crystal, space group, system, method, remark, result
BaCaTi2O6, Fm-3m, -2.4% biaxial strain in the (001) plane, DFT (PBEsol), doubtful, mh* (harmonic average over directions) 1.101 mₑ
Re2SSe3, P3m1, on the lattice of W2SSe3, PBE+rVV10L, -, density of electronic states g(E) within roughly 0.2 eV on either side of the Fermi level 0.837 states/eV per atom